First-principles data

According to rev-vdW-DF2, Al(N(CH3)2)F2(ads) on CoAl(110) terminated by a mixed Al/Co layer (remark: this method missed its lab check on binding energies) has a harmonic free energy of adsorption at 10 Pa (200 °C) of -0.81 eV, a harmonic free energy of adsorption at 10 Pa (300 °C) of -0.52 eV and a harmonic free energy of adsorption at 10 Pa (400 °C) of -0.24 eV.

At the transition-state theory on optB88-vdW//r2SCAN+rVV10 level, the reaction [C2H3O2]* + Ru(tmm)(CO)3 → [C2H3O2]Ru(tmm)(CO)2* + CO (Ru(tmm)(CO)3 = tricarbonyl(trimethylenemethane)ruthenium) at a full inhibitor layer of acetic acid (bound by AcOH + OH* → C2H3O2* + H2O; 0.7 per nm²) on methylated amorphous SiO2 (a model of SiOCH), with 2.8 Si-CH3 and 1.4 OH per nm² (1.45 nm² cell, gas at 10 Pa) (remark: not checked against measurements; an unconfirmed saddle; one patch of a glass that a learned potential made; the slab may have a lower form; with estimated vibrations) shows a log10 of the rate constant of the reaction from the adsorbed state in s⁻¹ (250 °C) of -5.8.

According to LAK on r2SCAN geometries, a Zn atom (neighbours O at 1.93, 1.96, 2.03 and 2.17 Å; nearest metal Zn at 3.02 Å; 4.6 Å from the defect) at an O vacancy (charge +1; the missing O was bonded to 4 Zn; nearest metals Zn at 1.8 Å, Zn at 2.0 Å, Zn at 2.1 Å, Ga at 2.9 Å and Zn at 3.0 Å) in amorphous oxide of Ga and Zn in the atomic ratio 1:2 (remark: not checked against measurements; a learned potential made the glass; the isotropic part lacks core polarization; this form is never the stable one in HSE06) has an isotropic ⁶⁷Zn hyperfine coupling of 13.1 MHz, a principal ⁶⁷Zn hyperfine value (smallest in size) of 12.3 MHz, a principal ⁶⁷Zn hyperfine value (middle in size) of 12.8 MHz and a principal ⁶⁷Zn hyperfine value (largest in size) of 14.1 MHz.

According to r2SCAN+rVV10, the reaction O-H* + MoO2Cl2 → O-MoO2Cl* + HCl at a full inhibitor layer of trimethoxy(propyl)silane (bound by Si(nPr)(OMe)3 + H* → SiC5H13O2* + CH4O; 1.8 per nm²) on TiN(111) terminated by a full O overlayer where the next N plane would sit, with one H per three O (1.62 nm² surface unit cell) (remark: not checked against measurements; other bonds change too) has a reaction energy (from the separated reactants to the separated products) of -0.09 eV.

According to r2SCAN+rVV10//rev-vdW-DF2, the reaction NH* + O* → OH* + N* on Al-terminated γ-TiAl(110) (remark: not checked against measurements; the slab's lower magnetic state isn't used) has a reaction energy (each species adsorbed separately) of 0.59 eV.

According to scalar-relativistic r2SCAN, a two-atom system of uncharged Ne and Zn in free space (lowest-lying state found, taken as positive with the positive pole at Zn) has a dipole moment (2.8 Å apart) of -0.39 D and a dipole moment (3 Å apart) of -0.25 D.

According to RPBE//rev-vdW-DF2, the surface reaction HCHO* → CH2* + O* on the Si-terminated PtSi(011) surface (axes b < a < c) has an activation barrier from the adsorbed reactant of 1.08 eV and an energy of the transition state relative to the gas-phase reactant of -0.44 eV.

At the PBEsol on r2SCAN+rVV10 geometries level, a wurtzite-phase AlN (0001) layer between two grounded Ta-terminated TaC (111) contacts (tFE = 8 cation layers, TaC (rock salt) strained to the FE, abrupt interfaces, single domain) (remark: the same calculation in HSE06 missed its lab check) shows an electron barrier (interface that the polarization points away from) of 2.24 eV, an electron barrier (interface that the polarization points toward) of 1.45 eV, a hole barrier (interface that the polarization points away from) of 1.96 eV and a hole barrier (interface that the polarization points toward) of 2.75 eV.

At the BEEF-vdW on rescaled rev-vdW-DF2 geometries level, substitutional Cu at a lattice site 2.2 Å below the stepped Rh(211) surface (remark: the same calculation in rev-vdW-DF2 missed its lab check on pure metals) shows a substitution energy (Cu taken from solid Cu, Rh returned to solid Rh) of 0.10 eV and a segregation energy (from the like site 4.5 Å deep, negative if this site is favored) of -0.26 eV.

According to HSE06 ΔSCF on r2SCAN geometries, C on O's site next to interstitial H in HfZrO4 (Pc) (polar orthorhombic phase, Hf and Zr in alternate (001) planes, charge -1, on the O site with 2 Hf at 2.12 to 2.24 Å and 2 Zr at 2.15 to 2.26 Å, atom: C with 1 H at 1.10 Å, 2 Hf at 2.18 to 2.20 Å, 2 Zr at 2.20 to 2.22 Å and 6 O at 2.62 to 2.82 Å, part of the defect) (remark: such values missed their lab check) has a core-level C 1s binding-energy shift (relative to C on O's site at charge -2) of 1.13 eV.

At the LAK on r2SCAN geometries level, an In atom (with a share of the trapped electrons; neighbours O at 2.10, 2.12, 2.15 and 2.28 Å; nearest metal In at 2.87 Å; 1.85 Å from the defect) at an O vacancy (charge 0; the missing O was bonded to 3 In; nearest metals In at 1.5 Å, In at 1.9 Å, In at 2.6 Å, In at 3.0 Å and In at 3.5 Å) in amorphous multicomponent oxide with In, Ga and Zn cations in a mole ratio of 10:1:1 (remark: such values missed their lab check, which had only other elements; a learned potential made the glass) shows a quadrupole coupling C_Q of ¹¹⁵In of 113 MHz and a field-gradient asymmetry η of 0.51.

At the LDA level, polar orthorhombic HfO2 (space group 29) with cation-site La at 6.25% and compensating O vacancies on 1.56% of the O sublattice (single-domain (111) epitaxial film at -1% in-plane biaxial strain, single Hf30La2O63 SQS, 1 ∥ long axis, 3 ∥ polarization defined relative to the fluorite phase) (remark: not checked against measurements) shows an elastic constant C11 of 409 GPa, an elastic constant C22 of 384 GPa, an elastic constant C33 of 380 GPa, an elastic constant C23 of 138 GPa, an elastic constant C13 of 139 GPa and an elastic constant C12 of 170 GPa.